Computed values

formula  case  functional  remark  segregation energy at the most favorable segregation site, referenced to the lowest-energy bulk Rh site (negative means segregation is favorable) [eV]
Ag at the Σ9 (114)[1-10] symmetric tilt grain boundary in fcc Rh  0.82 solute atoms per nm²  RPBE  the same calculation in r2SCAN missed its lab check  -0.74